Simulation summary

Formula & Symmetry & Method & Remark & Formation energy per atom [eV/atom] \\
\hline
W6CoNi3Al6 & P-6 & SevenNet-0 (machine-learned potential) & - & -0.11 \\
BiSbSSeTe & C2/m & SevenNet-0 (machine-learned potential) & doubtful: it includes the strain energy of another functional's geometry & -0.29 \\